First-principles data

| crystal | symmetry | method | Ni 3d electron count per atom (filled states) | band center ε_3d − E_VBM of occupied Ni states [eV] | number of electrons in occupied 6d states per curium atom | center of gravity of occupied Cm 6d states relative to the valence band edge E_v [eV] | number of electrons in occupied 5f states per curium atom | center of gravity of occupied Cm 5f states relative to the valence band edge E_v [eV] |
|---|---|---|---|---|---|---|---|---|
| RaNiCm2O5 | No. 71 | r²SCAN+U | 8.2 | -3.21 | 1.3 | -3.15 | 7.1 | -1.04 |